DFT results

Formula & Case & Functional & Remark & Quadrupole coupling constant C_Q of ¹¹⁵In [MHz] & Quadrupole asymmetry parameter η \\
\hline
amorphous InGaZnO4 & In atom (bonded to 5 O; 3.42 Å from the defect) at interstitial H (charge -1; as H on metal; nearest metals Zn at 1.7 Å, In at 2.1 Å, Zn at 2.9 Å, Ga at 3.0 Å and In at 3.2 Å) & DFT-r2SCAN & such values missed their lab check, which had only other elements; a learned potential made the glass; usually not the lowest form at this charge; includes a lasting rearrangement of the glass & 208 & 0.74 \\